Calculated properties

Formula & Space group & Case & Theory & Remark & Surface energy [J/m2] \\
\hline
Ti3Ag5Au2C2 & P-3m1 & (0001) surface & r2SCAN meta-GGA & - & 0.9 \\
Mo$_{2}$SiAs(10-11) slab & P-6m2 & - & GGA-PBEsol & - & 2.2 \\
Rb$_{2}$CdGeTe$_{4}$(012) slab & Fddd & - & r²SCAN+rVV10 & - & 0.2 \\
Fe$_{3}$Rh(210) slab & Fm-3m & - & r2SCAN meta-GGA & - & 2.5 \\
chalcopyrite zinc silicon diphosphide(102) slab & - & - & r2SCAN meta-GGA & - & 1.0 \\
Hg$_{2}$GeSe$_{4}$(111) slab & Fddd & - & r²SCAN+rVV10 & perhaps lowered by a distortion & 0.2 \\
HgZn2Te3 & Cmc21 & (110) surface & r2SCAN meta-GGA & - & 0.2 \\
KAg$_{3}$Au$_{2}$(11-21) slab & P6/mmm & - & r2SCAN meta-GGA & - & 0.7 \\
Ba$_{2}$Mn$_{3}$GaGeAs$_{3}$(-112) slab & P1 & - & r2SCAN meta-GGA & - & 0.6 \\
ordered Ag$_{3}$Sn$_{1.5}$Ge$_{1.5}$Si$_{2}$P$_{6}$(110) slab & Cm & - & r²SCAN+rVV10 & may be polar & 1.0 \\
W$_{2}$Si$_{3}$As$_{3}$SeS$_{3}$(10-12) slab & P-6 & - & r²SCAN+rVV10 & may be polar & 1.0 \\
Hf$_{3}$CoRh$_{2}$Bi$_{3}$(011) slab & Pnma & - & r2SCAN meta-GGA & - & 1.0 \\